{"formula": "Sn₂NiAuBa", "case": "(100)-cut slab, about 9 Å thick (on the ordered crystal's own axes)", "xc": "HSE12s", "calculated band gap [eV]": 0.00}
{"formula": "VScB₄", "case": "(11-20)-cut slab, about 8 Å thick, with Y for the outermost Sc", "xc": "r2SCAN meta-GGA", "calculated band gap [eV]": 0.00}
{"formula": "(010)-oriented HgCdS₂ surface", "sg": "Pmc2₁", "case": "21.5 Å film", "xc": "HSE06 hybrid DFT", "calculated band gap [eV]": 1.49}
{"formula": "Co2Pd2Ni3", "sg": "Imm2", "case": "(100) surface, 3.9 Å film", "xc": "r2SCAN meta-GGA", "calculated band gap [eV]": 0.00}
{"formula": "(100)-oriented WTi₂Si₂ surface", "sg": "P4/mbm", "case": "9.7 Å film", "xc": "HSE06 hybrid DFT", "calculated band gap [eV]": 0.00}
{"formula": "HfRhGe", "sg": "P-62m", "case": "(10-10) surface, 17.0 Å film", "xc": "HSE06 hybrid DFT", "calculated band gap [eV]": 0.00}
{"formula": "Ge₄Se₃Te", "sg": "P2₁/m", "case": "freestanding sheet, 2 layers", "xc": "rev-vdW-DF2", "calculated band gap [eV]": 0.86}
{"formula": "Pd₂PtLi", "sg": "Cmmm", "xc": "HSE06 hybrid DFT", "calculated band gap [eV]": 0.00}
{"formula": "Sn₂Ge₃SiC₂", "sg": "Pm", "xc": "HSE06 hybrid DFT", "calculated band gap [eV]": 0.00}
{"formula": "Ga₃In₂AlPAs₅", "sg": "R3", "xc": "rSCAN", "calculated band gap [eV]": 0.56}
{"formula": "MoZrSe₄", "sg": "Cm", "case": "freestanding sheet, 1 layer", "xc": "HSE03", "calculated band gap [eV]": 0.64}
{"formula": "MoCu₂Se₄", "sg": "I-42m", "case": "freestanding sheet, 2 layers", "xc": "HSE12s", "calculated band gap [eV]": 1.62}